r²SCAN+U run on rhombohedral Ce6PuO12 in R-3, No. 148 finished: unsigned on-site spin magnetic moment (Ce, w/ SOC) = 0.63 μ_B, unsigned on-site spin magnetic moment (Pu, w/ SOC) = 3.37 μ_B, total spin moment (SOC included) = 7.78 μB per formula unit
r2SCAN run on Mg6In5Sb in P2/m finished: E_form = -0.1 eV atom⁻¹
r2SCAN run on Zr3Fe2Co in P4/mmm finished: local magnetic moment on Fe = 1.69 μ_B, local magnetic moment on Co = 1.39 μ_B
r2SCAN run on orthorhombic YPt2Ge in Pnma, No. 62 finished: avg. Im ε_inter for λ from 800 to 2500 nm = 24
r2SCAN run on monoclinic Sr2Pd2Cu in C2/c, No. 15 finished: magnitude of the Pd quadrupole coupling constant = 196 MHz, highest-frequency Pd NQR line = 52.6 MHz, main component Vzz of the EFG tensor at Cu = -4.07 ×10²¹ V/m², Cu quadrupolar asymmetry parameter ηQ = 0.32, magnitude of the Cu quadrupole coupling constant = 21.7 MHz, highest-frequency Cu NQR line = 11.0 MHz
HSE06 run on monoclinic BaSnO2 in P21/c, No. 14 finished: theoretical E_gap = 2.2 eV
HSE06 with spin–orbit coupling run on Cu2HgSnSe2S2 in C2 finished: conduction-band effective mass along the lightest axis = 0.083 m0, maximum electron effective mass m*e,max over all directions = 0.094 m0, electron density-of-states effective mass = 0.081 m0, effective density of states in the conduction band at 300 K = 5.7e+17 cm^-3, mh* = 0.78 m0, hole effective mass along the lightest direction = 0.57 m0
r²SCAN shifted to the HSE06 gap run on rhombohedral K4Er3InO8 in R-3m, No. 166 (remark: 4f levels left out) finished: lowest photon energy with direct absorption coefficient α_dir ≥ 1 μm⁻¹ = 4.60 eV, theoretical absorption onset energy minus bandgap = 0.07 eV, lowest photon energy with direct absorption coefficient α_dir ≥ 10 μm⁻¹ = 5.50 eV, direct contribution to the absorption coefficient at 589 nm = 0.00 per μm, limiting efficiency of a 0.5-micrometre-thick solar cell based on the direct absorption spectrum = 0.0 %